Simulation summary

Formula; Case; Functional; Remark; Quadrupole coupling C_Q of ¹⁷O [MHz]
low-density amorphous InGaZnO4 (5.53 g/cm³); "O atom (bonded to 2 In and 1 Zn; 3.76 Å from the defect) at interstitial H (charge +1; as a hydroxyl; nearest metals In at 2.5 Å, Zn at 2.6 Å, In at 2.6 Å, Zn at 2.7 Å and Ga at 2.9 Å)"; HSE06 on r2SCAN geometries; "such values missed their lab check; a learned potential made the glass; includes a lasting rearrangement of the glass"; 5.29